rhombohedral Li₃Pd₄Be₁₆Al (R3m, rhombohedral) | r2SCAN | r2SCAN resistivity of a square wire of width 8 nm at 300 K, including any spin-orbit correction: 52.3 micro-ohm cm | r2SCAN Drude scattering time τ of electrons at 300 K, including any SOC correction: 23.8 fs | phonon-limited resistivity at 77 K from the Ziman formula (r2SCAN, including any spin-orbit correction): 1.70 micro-ohm cm | plasma energy ħω_p calculated with r2SCAN, including any SOC shift: 2.80 eV | temperature coefficient of the phonon-limited resistivity at 300 K: 0.487 % per K | maximum-to-minimum directional resistivity ratio from r2SCAN with any spin-orbit coupling correction: 1.02
CaAl2SiS6 (P1) | r2SCAN | net magnetic moment μ: 0.00 μB/atom
monoclinic SnSi₂O₆ (C2/c, monoclinic) | r2SCAN | modulus of elasticity in shear: 66 GPa | elastic modulus: 165 GPa
cubic Cu₃Ge₂Si₃P₆(110) slab (I4̄3m, cubic) | r2SCAN (remark: may be polar) | surface energy γ: 1.02 J/m2
monoclinic palladium pyrophosphate (C2/c, monoclinic) | HSE06 | computed min. direct gap: 2.96 eV | computed SOC-corrected band gap: 2.85 eV
LiMg6ScO8 (Fm-3m), (110) surface | r2SCAN+rVV10 | surface energy γ: 2.82 J/m2
orthorhombic Rb₂CuVO₄(101) slab (Pmn2₁, orthorhombic) | r2SCAN (remark: perhaps lowered by a distortion) | surface energy γ: 0.15 J/m2
CuMnO2 (C2/m), double counting: following, bands: pbesol, kelvin: 600, wavelength: 633 | PBEsol+DMFT at 600 K with no U on the anions, paramagnetic, at long wavelengths | static electronic refractive index (DFT+DMFT): 2.77
NaCl-type tin arsenide | r2SCAN+rVV10 | average volume per atom: 23.4 Å³ per atom
hexagonal scandium monoxide (P6₃/mmc, hexagonal) | r2SCAN | crystallographic density D_x: 4.58 g/cm³ | cohesive energy E_c: 6.57 eV atom⁻¹ | DOS at E_F: 0.299 per eV per atom
orthorhombic Ti₆PtPb (Pmna, orthorhombic) | r2SCAN | crystallographic density D_x: 8.34 g/cm³ | cohesive energy E_c: 5.01 eV atom⁻¹ | DOS at E_F: 0.703 per eV per atom
monoclinic MgIn₄Se₇ (P2₁, monoclinic) | HSEsol | computed min. direct gap: 1.63 eV | computed SOC-corrected band gap: 1.58 eV | crystallographic density D_x: 5.09 g/cm³ | E_compound − E_competing phases: 19 meV atom⁻¹
orthorhombic Sc₁₁Rh₄Al₉ (Cmmm, orthorhombic) | r2SCAN | resistivity ρ at 300 K: 46.6 micro-ohm cm
triclinic NiCrO₃ (P1̄, triclinic) | r2SCAN+U | bulk modulus B_0: 204 GPa
orthorhombic YTc₄Si₂ (Cmmm, orthorhombic) | r2SCAN+rVV10 | net magnetic moment μ: 0.00 μB/atom
monoclinic KCoMn₂O₆ (C2/m, monoclinic) | r2SCAN+U | computed bandgap energy: 0.84 eV